First-principles data

| Compound | Space group | Functional | Result | observed |
|---|---|---|---|---|
| LiNiNbO4 | P4122 | r²SCAN+U | mass density 4.78 g/cm^3; energy relative to competing phases 44 meV atom⁻¹ | - |
| Cu2ZnSnTe2Se2 | C2 | r²SCAN+rVV10 | mass density 5.92 g/cm^3; energy relative to competing phases 36 meV atom⁻¹; atomisation energy per atom 3.32 eV per atom | - |
| Cs3Au3As2 | R-3m | r²SCAN+rVV10 | mass density 7.32 g/cm^3; energy relative to competing phases -56 meV atom⁻¹; atomisation energy per atom 3.08 eV per atom | - |
| Zn4BeS5 | I-4m2 | r²SCAN+rVV10 | mass density 3.90 g/cm^3; energy relative to competing phases 20 meV atom⁻¹; atomisation energy per atom 3.59 eV per atom | - |
| Mg3Ga | Pm-3m | r2SCAN meta-GGA | mass density 2.97 g/cm^3; energy relative to competing phases 44 meV atom⁻¹; atomisation energy per atom 2.08 eV per atom; density of states at the Fermi energy 0.37 per eV per atom | - |
| LaYO2 | R-3m | r2SCAN meta-GGA | mass density 5.13 g/cm^3; energy relative to competing phases 132 meV atom⁻¹; density of states at the Fermi energy 0.15 per eV per atom | - |
| AgCdCr4Se8 | F-43m | r2SCAN meta-GGA | mass density 5.67 g/cm^3; energy relative to competing phases 4 meV atom⁻¹; atomisation energy per atom 3.46 eV per atom; density of states at the Fermi energy 0.35 per eV per atom | - |
| Y3CoO6 | Cmc21 | r2SCAN meta-GGA | mass density 5.28 g/cm^3; energy relative to competing phases 37 meV atom⁻¹; atomisation energy per atom 6.59 eV per atom | - |
| Sr2MnHfO6 | I4/m | r2SCAN meta-GGA | mass density 6.85 g/cm^3; energy relative to competing phases 3 meV atom⁻¹; atomisation energy per atom 6.16 eV per atom | - |
| MnInAlS4 | Pnma | r2SCAN meta-GGA | mass density 3.68 g/cm^3; energy relative to competing phases 17 meV atom⁻¹; atomisation energy per atom 4.05 eV per atom | - |
| Cu3Zn(P2O7)2 | P1 | r²SCAN+U | mass density 4.08 g/cm^3; energy relative to competing phases 4 meV atom⁻¹ | - |
| AgMg2InSe4 | I-42m | r²SCAN+rVV10 | mass density 4.55 g/cm^3; energy relative to competing phases 17 meV atom⁻¹; atomisation energy per atom 3.50 eV per atom | - |
| TbFe2B2 | I4/mmm | r2SCAN meta-GGA | mass density 8.03 g/cm^3; energy relative to competing phases 51 meV atom⁻¹; density of states at the Fermi energy 0.42 per eV per atom | - |
| zirconium nickel stannide half-Heusler | - | r²SCAN+rVV10 | mass density 7.87 g/cm^3; energy relative to competing phases -192 meV atom⁻¹; atomisation energy per atom 5.52 eV per atom | density = 7.81 g/cm³ (MgAgAs type, X-ray density, X-ray powder diffraction) |
| TaMo3 | Pm-3n | r2SCAN meta-GGA | mass density 11.81 g/cm^3; energy relative to competing phases 218 meV atom⁻¹; atomisation energy per atom 6.11 eV per atom; density of states at the Fermi energy 0.76 per eV per atom | - |
| HgGa4Sb4Te | R3m | r²SCAN+rVV10 | mass density 6.13 g/cm^3; energy relative to competing phases 14 meV atom⁻¹; atomisation energy per atom 2.83 eV per atom | - |